Computed values

CmSe2 (space group Fm-3m) by PBEsol+U → net magnetization 2.17 μB per atom
Hf2SiGe (space group Pmc21) by PET-OMat-S (machine-learned potential) → mean atomic volume 17.8 A^3/atom
Cd3Hg3Se5Te (space group P3m1) by GGA-PBEsol → E_f -0.35 eV atom⁻¹
IrAgS4 (space group P2/m) by PET-MAD-S 1.6 (machine-learned potential) → modulus of rigidity (Hill average) 40.98 GPa, Young's modulus (Voigt–Reuss–Hill average) 99.99 GPa, polycrystalline Poisson's ratio ν (Hill average) 0.220, longitudinal wave speed cL in a polycrystal 4.288 km/s, polycrystalline transverse sound velocity 2.569 km/s, Debye temperature from elastic constants 316.6 K
V2NbCu3 (space group P4/mmm) by rev-vdW-DF2 → mean atomic volume 13.2 A^3/atom
Ni2Au3CuSn6 (space group P-31m), +1% biaxial strain in the (0001) plane, other dimensions held by MACE-MPA-0 (machine-learned potential) → E(ε) − E(0) 2.281 meV per atom, direction-averaged in-plane stress σip (positive for tension) 1.718 GPa
MnCo4Ga3 (space group Pmmm) by GGA-PBEsol → mean atomic volume 11.5 A^3/atom
YNi2P2 (space group P4/nmm), in the unit cell of YIr2P2 by PBEsol+DMFT → maximum dynamically screened moment of a d shell in the paramagnetic state 0.092 μB, largest unscreened (instantaneous) d-shell local moment 1.007 μB, ratio of the quasiparticle effective mass to the band mass 1.276
germanium(IV) selenide (space group I-42d), +2.4% (001) biaxial strain, out-of-plane dimension fixed by LAK → computed energy gap 2.28 eV; vs expt.: unstrained GeSe2 (amorphous, glass): optical gap 2.24 eV (approximate)
CoPt7 (space group Fm-3m) by r²SCAN → bulk modulus B0 257 GPa
SnZn5Se2Te4 (space group P3m1) by SCAN (remark: doubtful: the gap is so narrow that the bands may be crossed or inverted) → computed energy gap 0.03 eV
wurtzite-stannite Cu2ZnGeS4 (space group Pmn21), +1.6% uniaxial strain along [010], other dimensions held by r²SCAN → electron band mass 0.18 m_0
CaNi2Sb2 (space group I4/mmm) by HSE → DOS near EF (about ±0.2 eV) 0.319 states/eV per atom
PdTe5 (space group C2/m), +2% (001) biaxial strain, out-of-plane dimension fixed by PET-OMat-S (machine-learned potential) → E(ε) − E(0) 5.493 meV per atom, direction-averaged in-plane stress σip (positive for tension) 1.399 GPa
SiO2 (space group Fd-3m), +4.5% uniaxial strain along [111], other dimensions held by Tersoff (force field) → E(ε) − E(0) 19.95 meV per atom, σ_uniaxial (tensile > 0) 7.702 GPa
La2ScInO6 (space group C2/m) by GGA-PBEsol (remark: doubtful) → mh* (harmonic average over directions) 1.859 m_0
C3H5AuClN (space group P21/m), under 2 GPa pressure by rVV10 → mean atomic volume 10.9 A^3/atom
Ag4Cu3Al (space group I4/mmm) by LDA → DOS near EF (about ±0.2 eV) 0.298 states/eV per atom
Sn3S2Se (space group C2/c) by GGA-PBEsol → computed energy gap 0.00 eV
Ca2Ag7AuP4 (space group Pm), (001) plane strained biaxially by -2.4% by HSE → computed energy gap 0.00 eV
La2NiAs (space group Pnma) by GGA-PBEsol (remark: without LO-TO splitting) → highest optical phonon frequency at Γ 189 cm-1
Ta7Ru (space group I4/mmm) by PET-OMat-S (machine-learned potential) → bulk modulus B0 203 GPa
tin dichloride (space group Pnma), in the unit cell of SnBr2 by r²SCAN+rVV10 → avg. NN distance rNN 2.635 Å, first-shell ⟨d⟩ at the Cl site 2.681 Å
TaSn2S4Se2 (space group C2/m) by TM → computed energy gap 0.00 eV
RuIr (space group P-3m1) by SCAN (remark: doubtful: the average over energy may be far from the value at the Fermi level itself, and can even change the other way) → DOS near EF (about ±0.2 eV) 0.786 states/eV per atom
KLi3Ta4O12 (space group Im-3) by SevenNet-l3i5 (machine-learned potential) → bulk modulus B0 123 GPa
Cd7ZnSeTe7 (space group R3m), (0001) plane strained biaxially by -1% by r²SCAN → unit-cell parameter a 4.513 Å, c 90.27 Å, crystallographic density Dx 5.707 g/cm3, avg. NN distance rNN 2.758 Å, minimum distance from Zn to its nearest neighbors 2.648 Å, longest Zn–X distance (X = first-shell neighbor) 2.721 Å
hexagonal molybdenum monophosphide, under +2.4% shear between [11-20] and [0001] by r²SCAN → DOS near EF (about ±0.2 eV) 0.376 states/eV per atom, mean magnitude of the group velocity on the Fermi surface 6.343 10⁵ m/s, E(ε) − E(0) 4.578 meV per atom, stress in shear 4.221 GPa
ScAg3As2O8 (space group C2/m) by HSE (remark: doubtful) → mh* (harmonic average over directions) 3.642 m_0
Lu5IrIn4 (space group P4/mmm) by PET-OMat-S (machine-learned potential) → bulk modulus B0 67 GPa
SNF3 (space group Pnma), at 2 GPa by v2-sregTM → computed lowest direct band-gap energy E_dir 4.846 eV
LN-type zinc tin trioxide, (11-20) plane strained biaxially by +1.5% by HSE → mean atomic volume 11.5 A^3/atom